Compound  Space group  System  Method  Remark  Result
Si(100)-(2×1) passivated with one H per dimer atom (two per dimer) at an adsorbed HF coverage of 0.8 per nm²  -  removal of one surface atom as SiHF(g), 1.18 nm² supercell  rev-vdW-DF2//r2SCAN+rVV10  not checked against measurements; a rebuilt layer, which a real surface needn't reach; an upper bound  removal energy of the most easily removed site found, with surface species providing any ligands 3.77 eV
gas-phase DEA reaction SiH3O + e⁻ → Si(O)H2⁻ + H  -  parent molecule: siloxy radical  r2SCAN-D4//ωB97X-D3(BJ)  not checked against measurements  thermochemical onset at 0 K 0.40 eV
splitting of a free MoOBr3 molecule into neutral MoBr3 and O fragments  -  -  r2SCAN-D4//ωB97X-D3(BJ)  not checked against measurements  bond dissociation energy (BDE) at 0 K 6.34 eV
an extra Ru atom in amorphous Si4O5N2  -  charge 0, mean over cells' lowest sites  r²SCAN  a learned potential made the glass  Bader charge on the Ru atom 0.16 e; net spin magnetization 2 μB
reaction cyclo[CH(SiH2)CHCHCHCH]* → cyclo[CH(SiH)CHCHCHCH]* + H* on Si-terminated C49-TiSi2(021) (axes a < c < b)  -  -  r2SCAN+rVV10//rev-vdW-DF2  the same calculation in rev-vdW-DF2 missed its lab check; the saddle has no imaginary mode on a rigid slab; the surface itself rearranges; the barrier may be too low, as DFT didn't follow the whole path  barrier height from the adsorbed reactant to the transition state 0.45 eV
amorphous HfO2 with 6.7 OH per nm²  -  reaction O-[C3H9Si]* + Hf(NMe2)4 → O-Hf(NMe2)3* + [C3H9Si]NMe2 (Hf(NMe2)4 = tetrakis(dimethylamido)hafnium) at a full inhibitor layer of hexamethyldisilazane (bound by SiMe3(NHSiMe3) + H* → SiC3H9* + SiC3H11N; 2.5 per nm²), 1.19 nm² cell, gas at 10 Pa  transition-state theory on r2SCAN+rVV10  not checked against measurements; an unconfirmed saddle; one patch of a glass that a learned potential made; other bonds change too; with estimated vibrations  log10 of the pre-exponential factor for the reaction from the adsorbed state in s⁻¹ at 250 °C 7.2; common logarithm of the forward reaction rate coefficient (per second, from the adsorbed state) at 250 °C -9.4
freestanding (010)-oriented nonpolar Pbcn Hf0.5Zr0.5O2 thin film with a thickness of 2 cation layers  -  indices based on a 4.9 × 5.7 × 5.2 Å unit cell, layered Hf/Zr ordering, bare surfaces  PBEsol on r2SCAN+rVV10 geometries  not checked against measurements  energy of the uncleaved crystal above the bulk monoclinic phase (space group P21/c) 146.2 meV per cation
a regular Si-Si bond near the interface of Si4O5N2 on Si(001)  -  0.1 Å into the amorphous Si4O5N2 from interface 2, total charge +1, reaction: Si-H-Si → Si-Si + H on a nearby anion  HISS  one path at one site in one model; an end point may not be fully relaxed; more than one step, with one saddle converged; the products have a lower arrangement; not checked against measurements  activation energy for the reverse reaction, E_a,r 1.18 eV
gaseous SnO(OH)2  -  name: dihydroxooxotin  PBE0-D3(BJ)//ωB97X-D3(BJ)  not checked against measurements  first vertical ionization energy 9.94 eV; adiabatic ionization energy 9.52 eV; vertical electron affinity EA_v 1.00 eV; EA_adiab 2.19 eV; first VDE of the corresponding monoanion 3.21 eV
InP (F-43m) at a substitutional Te doping level of 7.3×10²⁰ cm⁻³ (P-site dopant fraction x = 3.7%)  -  regular array of uncharged dopant atoms, r2SCAN+rVV10-optimized cell of the undoped host, spin-orbit effects omitted  HSE06 on r2SCAN geometries  this method missed its lab check  optical bandgap increase with E_F raised rigidly in the undoped host bands to give the same electron count 1.114 eV; rigid-band electron optical effective mass of the undoped host at equal carrier density 0.273 mₑ; unscreened intraband plasma energy ħω_p of the dopant-free host with the Fermi level rigidly shifted to the same electron density 1.92 eV
CsCl-type ruthenium aluminide  -  hafnium-on-ruthenium substitution  GGA-PBEsol  not checked against measurements  principal value of the isotropic elastic dipole tensor, P (positive = expansive) 12.9 eV
Mo(110) surface reaction step Al(CH3)3(s) + MoF6(s) → Al(CH3)3F(s) + MoF5(s), with (s) denoting an adsorbed surface species  -  -  optB88-vdW//rev-vdW-DF2  the same calculation in rev-vdW-DF2 missed its lab check; an adsorbed state has a lower form, perhaps behind a barrier; only an estimate, as no saddle converged; the top lies below the separated reactants or products  activation energy relative to the separately adsorbed reactants -0.58 eV
α-cristobalite SiO2(101) with 4.9 single silanols per nm²  -  surface O atom (bonded to H and Si, and to Ti of the adsorbate; 0.1 Å above the adsorbate-free surface's top heavy atom; one of 2 alike) beside intact adsorbed TiF4, coverage 0.61 per nm²  r2SCAN ΔSCF on r2SCAN+rVV10 geometries  its lab check passed, but had no case like this  O 1s core-level binding energy (CLBE, from the surface's pre-adsorption vacuum level, aligned to one measured peak) 539.49 eV; O 1s binding energy shift relative to the substrate peak 1.51 eV; initial-state O 1s chemical shift referenced to the substrate signal 1.01 eV; ΔBE_final(O 1s) vs. substrate peak 0.50 eV
homogeneous gas-phase silylation step SnCl4 + SiH4 → Sn(SiH3)Cl3 + HCl  -  -  transition-state theory with Eckart tunneling on PBE0-D3(BJ)//ωB97X-D3(BJ)  not checked against measurements  log10 k at 100 °C (high-pressure limit, k in cm³ molecule⁻¹ s⁻¹) -36.7; log10 k at 200 °C (high-pressure limit, k in cm³ molecule⁻¹ s⁻¹) -31.6; log10 k at 300 °C (high-pressure limit, k in cm³ molecule⁻¹ s⁻¹) -28.2; log10 k at 400 °C (high-pressure limit, k in cm³ molecule⁻¹ s⁻¹) -25.7
breakdown of (CH3)2NNH2 already adsorbed on ruthenium (0001) into N(CH3)2* and NH2*  -  -  RPBE//rev-vdW-DF2  not checked against measurements  reaction energy relative to isolated adsorbed species, without coadsorbate interactions -1.33 eV
antipolar orthorhombic (Pbca) Hf0.5Zr0.5O2 co-doped with 6.25 cat.% Gd and 6.25 cat.% Ta  -  0 GPa, Hf14Zr14Gd2Ta2O64 quasirandom supercell, single configuration  HSE06 on r2SCAN+rVV10 geometries  not checked against measurements; 4f levels left out  calculated band gap E_g (counting any defect levels) 5.31 eV
the aqueous cleavage of the Si-Ge bond of SiH2(GeH3)-GeH3 (a cluster model of SiGe) by NH2O⁻  -  3 further explicit waters, etchant at 1 mol/L, associative path  ωB97M-V/SMD//B3LYP-D4  this method missed its lab check; ωB97M-V's barriers for Ge and SiGe are far above those from measured etch rates  gas-phase electronic term ΔE‡_gas of the Gibbs energy of activation at 25 °C -65.8 kJ mol⁻¹; implicit solvation term in ΔG‡ (25 °C) 66.5 kJ mol⁻¹; contribution of the zero-point energy change to the free energy of activation at 25 °C 3.5 kJ mol⁻¹; thermal enthalpy contribution to ΔG‡ at 25 °C 3.4 kJ mol⁻¹; contribution of the entropy of activation to ΔG‡ at 25 °C (−TΔS‡) 46.1 kJ mol⁻¹
α-alumina  -  hydrogen–oxygen defect pair (H_i–O_i), charge 0, spin 1/2, about C1 symmetry, nucleus: H with 1 O at 1.00 Å, part of the defect, 2.29 Å from the atom with the most spin  PBEsol on HSE06 geometries  this charge is never the stable one  ¹H isotropic hyperfine coupling constant -17.4 MHz; ¹H dipolar hyperfine coupling T (A∥ = a_iso + 2T) 18.2 MHz; net unpaired spin inside the atomic Voronoi polyhedron 0.015 electrons
gas-phase reaction MoOF4 + Si(CH3)(OSiH3)3 → MoO(CH3)F3 + SiF(OSiH3)3  -  second reactant: a molecular model of a methyl; surface modeled: a low-k organosilicate  CCSD(T)//ωB97X-D3(BJ)  not checked against measurements  enthalpy change from reactants to products at 298 K -39.8 kJ mol⁻¹
the gas-phase dissociation Ta(O)Me → TaMe + O  -  -  ωB97M-V//ωB97X-D3(BJ)  not checked against measurements; spin-contaminated  bond dissociation energy (BDE) at 0 K 7.81 eV
amorphous Ga-Zn mixed oxide with a molar Ga-to-Zn ratio of 5:1  -  Ga atom (bonded to 5 O; to 4 O without the defect; 2.76 Å from the defect) at interstitial H (charge +1; as a hydroxyl; nearest metals Ga at 2.5 Å, Zn at 2.6 Å, Ga at 2.8 Å, Ga at 3.4 Å and Zn at 3.5 Å)  HSE06 on r2SCAN geometries  such values missed their lab check; a learned potential made the glass; includes a lasting rearrangement of the glass  ⁷¹Ga quadrupolar coupling constant C_Q 15.8 MHz
gas-phase EI fragmentation MgBr(NH2) + e⁻ → [Mg(NH2)]⁺ + Br + 2e⁻  -  -  B2GP-PLYP-D3(BJ)//ωB97X-D3(BJ)  not checked against measurements  thermochemical onset at 0 K 11.31 eV
amorphous oxide with a metal composition of In:Ga:Zn = 5:1:6  -  metal atom (of those within 4 Å) whose 1s level changes most at an O vacancy (charge +2)  r2SCAN ΔSCF  not checked against measurements; a learned potential made the glass; without the cell's charged background, about 0.2 eV higher per unit of positive charge; some sites include a lasting rearrangement of the glass  avg. ΔBE(Zn 2p) (8 Zn sites, vs. mean Zn BE of the defect-free film) 0.39 eV; lowest Zn 2p chemical shift from the mean zinc binding energy in the defect-free film (8 sites where the atom is zinc) -0.32 eV; Zn 2p binding energy minus its mean over Zn atoms in the defect-free film, highest of 8 sites where the atom in question is Zn 0.90 eV
trimethylgallium adsorbed on an adsorbate-free W(110) surface  -  coverage 0.88 per nm², reacted: split into GaCH3 (on W) and 2 × CH3 (on W), 2 Ga-C bonds opened  rev-vdW-DF2  the same calculation in r2SCAN+rVV10 missed its lab check; other products may be lower  adsorption energy of the reacted state relative to the gas-phase molecule (negative if exothermic) -3.68 eV
zinc-blende SiGe  F-43m  interstitial Si, an ordered alloy, charge 0  r²SCAN  such values missed their lab check; one k-point can split like atoms by about 0.3 eV; the frozen core may make Si's shifts 10 to 20% too large  initial-state Si 2p core-level binding energy shift relative to the pristine crystal for an atom 4.1 Å from the defect center -0.09 eV; initial-state Si 2p core-level binding energy shift relative to the pristine crystal for an atom 4.2 Å from the defect center -0.07 eV
ZrO2:Ce (Pca2₁, Ce on 6.25% of cation sites)  -  uniform switching with polar-spacer interchange, (111) film, ε_biax = 0%, one quasirandom Zr30Ce2O64 cell  DFT-LDA  the same calculation in r2SCAN+rVV10 missed its lab check; real films switch at far lower fields  theoretical intrinsic coercivity from the steepest slope of the polarization-reversal path, forward 8.3 MV/cm; ideal coercive field from the steepest point of the switching energy profile, backward 8.3 MV/cm
gaseous Ni(iPr-fmd)2  -  iPr-fmd: N,N'-diisopropylformamidinato  PBE0-D3(BJ)  a ground state's spin is unsure  dipole moment 0.01 D; orbital energy of the HOMO -5.26 eV; calculated HOMO/LUMO gap, ΔE_H-L 4.84 eV; ZPE 1139.1 kJ mol⁻¹; S°_298 674 J/(mol K); strongest infrared absorption peak, harmonic wavenumber 1642 cm-1
zincblende boron nitride  -  interstitial arsenic atom  r2SCAN with HSE06 band edges  a lower state may be missing; the guest may have taken a host atom's site  highest stable defect charge state 3 e; lowest thermodynamically stable charge state -1 e
ZnInGaO4 (indium gallium zinc oxide)  #160  niobium-on-zinc substitution, ordered structure, +3 charge state, defect concentration 1×10²⁰ cm⁻³, electron-phonon scattering neglected  r2SCAN + T-matrix and Boltzmann transport  this method missed its lab check on dopants that give free carriers; the defect's scattering is probably a little low; the real, disordered material conducts heat much less well  average phonon-defect scattering rate at 0.5 THz 0.10 ns⁻¹; average phonon-defect scattering rate at 1 THz 2.1 ns⁻¹; average phonon-defect scattering rate at 1.5 THz 20 ns⁻¹; average phonon-defect scattering rate at 2 THz 160 ns⁻¹; average phonon-defect scattering rate at 3 THz 74 ns⁻¹; average phonon-defect scattering rate at 4 THz 88 ns⁻¹
4H-SiC  P63mc  interstitial N next to interstitial O, 4H polytype, charge +1, Cs symmetry, local vibrational mode: the 3rd highest of 5 found about its light atoms, shared by the defect's N and O  r²SCAN  -  kinetic energy distribution (KED) fraction for the O atom in the defect 0.34; kinetic energy distribution (KED) fraction for the N atom in the defect 0.22; mode KE fraction on one C (1.44 Å from defect N) 0.15; mode KE fraction on one C (1.45 Å from defect O) 0.12; mode KE fraction on one Si (1.63 Å from defect N) 0.05; mode KE fraction on one Si (1.68 Å from defect O) 0.02
amorphous In-Ga-Zn oxide (In:Ga:Zn = 2:3:1)  -  O atom (bonded to 1 In and 3 Ga at 1.84 to 2.25 Å), defect-free, quenched sample 1  HSE06 on r2SCAN geometries  such values missed their lab check; a learned potential made the glass  oxygen-17 quadrupolar coupling C_Q 3.44 MHz
O vacancy with one H inside, in amorphous InZnO (cation ratio In:Zn = 2:1)  -  18 sites able to capture electrons sampled, E_F − E_CBM = 0  HSE  a learned potential made the glass; not checked against measurements  fraction of sites where charge state +1 has the lowest formation energy 100 %